One HCl molecule in amorphous SiO$_{2}$ (low density) (energetically preferred site in one glass model, centered 3.22 Å from the nearest atom of the unperturbed network, closest approach H–O at 1.97 Å, guest at rest) was studied in r2SCAN+rVV10 (remark: the glass is a bond-switching model), where its net Bader charge on the molecule equals 0.00 e, its intramolecular bond length equals 1.291 Å, its max. glass-atom displacement equals 0.04 Å and its strain energy E$_{strain}$ of the host glass equals 0.02 eV.

Within r2SCAN+rVV10, one triplet O2 molecule in porous organosilicate glass (SiCOH) with a CH3:Si ratio of 2:3 (Si$_{27}$C$_{18}$O$_{45}$H$_{54}$ model) (energetically preferred site in one glass model, centered 2.89 Å from the nearest atom of the unperturbed network, closest approach O–H at 2.77 Å, guest at rest) (remark: the glass is a bond-switching model; the search can miss sites where the gas takes an electron or reacts) is found to have a net Bader charge on the molecule of -0.01 e, a guest-to-free-molecule spin moment ratio of 1, an intramolecular bond length of 1.225 Å, a max. glass-atom displacement of 0.08 Å and a strain energy E$_{strain}$ of the host glass of 0.00 eV.